Relaxed structures from a DFT study of the gas-phase ligand exchange Co(tmeda)Cl2 + Al(C2H5)3 → Co(tmeda)(C2H5)Cl + Al(C2H5)2Cl; tmeda: tetramethylethylenediamine

They can include metastable forms and fragments. Learned potentials proposed many of the starting structures.

A free molecule (8 C, 1 Cl, 1 Co, 21 H and 2 N atoms, quartet), relaxed in ωB97X-D3(BJ):
33
pbc="F F F"
Co 0.401 -0.421 -0.87
C 1.143 1.125 -1.903
H 0.848 2.087 -1.433
H 0.686 1.142 -2.912
C 2.671 1.063 -2.035
H 3.171 1.084 -1.049
H 2.99 0.127 -2.524
H 3.101 1.898 -2.621
C -2.399 -1.502 -0.622
H -2.296 -1.772 -1.68
H -1.938 -2.31 -0.042
H -3.47 -1.413 -0.359
N -1.696 -0.233 -0.373
C -2.3 0.841 -1.172
H -1.726 1.769 -1.039
H -3.355 1.016 -0.887
H -2.258 0.566 -2.235
C -1.694 0.104 1.063
H -1.551 1.19 1.157
H -2.671 -0.131 1.526
C -0.581 -0.631 1.803
H -0.629 -0.395 2.884
H -0.719 -1.717 1.695
N 0.744 -0.303 1.248
C 1.172 1.055 1.606
H 0.462 1.8 1.223
H 2.144 1.259 1.139
H 1.262 1.171 2.703
C 1.75 -1.281 1.688
H 2.716 -1.034 1.226
H 1.459 -2.281 1.343
H 1.862 -1.271 2.789
Cl 0.701 -2.602 -1.339

The products' complex (1 Al, 12 C, 2 Cl, 1 Co, 31 H and 2 N atoms, quartet), relaxed in ωB97X-D3(BJ):
49
pbc="F F F"
Co 0.735 0.29 0.215
C 1.259 2.725 -1.47
H 0.324 3.161 -1.098
H 2.043 2.892 -0.718
H 1.547 3.221 -2.415
N 1.069 1.278 -1.671
C -0.057 1.047 -2.597
H 0.14 1.53 -3.572
H -0.974 1.455 -2.157
H -0.208 -0.029 -2.749
C 2.306 0.668 -2.201
H 2.381 0.825 -3.292
H 3.163 1.185 -1.746
C 2.373 -0.82 -1.885
H 3.292 -1.257 -2.322
H 1.516 -1.337 -2.339
N 2.314 -1.059 -0.432
C 3.559 -0.652 0.236
H 4.426 -1.208 -0.167
H 3.47 -0.85 1.311
H 3.734 0.425 0.115
C 2.049 -2.477 -0.149
H 1.919 -2.612 0.933
H 2.884 -3.114 -0.496
H 1.123 -2.788 -0.647
Cl -1.069 -1.211 -0.091
Cl -1.694 2.129 0.302
Al -2.698 0.215 0.711
C 1.184 0.994 2.025
H 2.184 1.472 2.01
H 0.468 1.783 2.307
C 1.158 -0.135 3.066
H 1.382 0.215 4.091
H 1.892 -0.931 2.844
H 0.171 -0.624 3.106
C -4.205 -0.061 -0.513
H -5.046 0.578 -0.183
H -4.566 -1.1 -0.397
C -3.887 0.221 -1.988
H -3.065 -0.42 -2.35
H -4.749 0.049 -2.657
H -3.567 1.266 -2.133
C -2.818 -0.117 2.637
H -1.945 0.34 3.138
H -3.695 0.439 3.022
C -2.934 -1.599 3.021
H -3.039 -1.756 4.109
H -3.806 -2.077 2.542
H -2.046 -2.168 2.696

The reactants' complex (1 Al, 12 C, 2 Cl, 1 Co, 31 H and 2 N atoms, quartet), relaxed in ωB97X-D3(BJ):
49
pbc="F F F"
Co -0.204 1.112 0.484
C -0.652 4.056 0.657
H -0.847 5.044 0.202
H 0.344 4.049 1.116
H -1.375 3.865 1.459
N -0.765 2.992 -0.359
C -2.127 3.002 -0.919
H -2.849 2.808 -0.114
H -2.355 3.98 -1.38
H -2.229 2.208 -1.669
C 0.24 3.164 -1.43
H -0.08 2.554 -2.287
H 0.275 4.215 -1.77
C 1.622 2.722 -0.963
H 1.933 3.32 -0.096
H 2.364 2.895 -1.763
N 1.625 1.3 -0.551
C 2.779 1.026 0.328
H 2.697 1.634 1.238
H 2.763 -0.03 0.619
H 3.727 1.251 -0.194
C 1.672 0.409 -1.727
H 2.611 0.561 -2.288
H 1.605 -0.634 -1.396
H 0.817 0.599 -2.388
Cl -1.547 -0.305 -0.694
Cl 0.076 1.46 2.635
Al -0.915 -2.433 0.238
C -0.869 -3.552 -1.392
H -0.659 -4.596 -1.088
H -1.879 -3.584 -1.842
C 0.155 -3.114 -2.448
H 1.181 -3.11 -2.038
H -0.051 -2.09 -2.805
H 0.174 -3.765 -3.341
C -2.357 -2.696 1.557
H -2.199 -3.674 2.053
H -3.33 -2.79 1.041
C -2.43 -1.588 2.618
H -3.208 -1.765 3.383
H -2.649 -0.607 2.161
H -1.473 -1.467 3.152
C 0.858 -2.024 1.04
H 1.653 -2.007 0.272
H 0.887 -1.044 1.552
C 1.189 -3.115 2.076
H 0.442 -3.131 2.887
H 1.181 -4.12 1.62
H 2.178 -2.985 2.551

The reactants' complex (1 Al, 12 C, 2 Cl, 1 Co, 31 H and 2 N atoms, quartet), relaxed in ωB97X-D3(BJ):
49
pbc="F F F"
Co -0.008 1.099 0.572
C 1.383 0.379 -1.962
H 0.452 0.689 -2.452
H 2.224 0.479 -2.672
H 1.268 -0.673 -1.675
N 1.629 1.19 -0.754
C 2.881 0.754 -0.105
H 2.807 -0.314 0.131
H 3.744 0.925 -0.773
H 3.016 1.304 0.835
C 1.7 2.631 -1.085
H 2.21 3.138 -0.255
H 2.313 2.79 -1.991
C 0.312 3.228 -1.283
H 0.395 4.293 -1.567
H -0.206 2.711 -2.103
N -0.513 3.074 -0.066
C -0.129 4.05 0.971
H 0.923 3.926 1.25
H -0.724 3.868 1.874
H -0.301 5.081 0.61
C -1.942 3.24 -0.382
H -2.244 2.511 -1.143
H -2.146 4.263 -0.747
H -2.536 3.057 0.524
Cl 0.666 1.266 2.656
Cl -1.666 -0.115 -0.414
Al -1.1 -2.354 0.268
C -1.449 -3.348 -1.406
H -2.519 -3.257 -1.668
H -1.296 -4.427 -1.205
C -0.584 -2.925 -2.601
H -0.746 -1.864 -2.857
H 0.492 -3.041 -2.381
H -0.785 -3.508 -3.518
C 0.817 -2.167 0.764
H 1.467 -2.159 -0.131
H 1.029 -1.236 1.322
C 1.21 -3.361 1.654
H 1.026 -4.323 1.144
H 2.273 -3.354 1.953
H 0.614 -3.377 2.581
C -2.309 -2.588 1.808
H -2.17 -3.611 2.208
H -3.362 -2.552 1.472
C -2.08 -1.562 2.928
H -1.037 -1.571 3.285
H -2.726 -1.727 3.81
H -2.273 -0.534 2.578
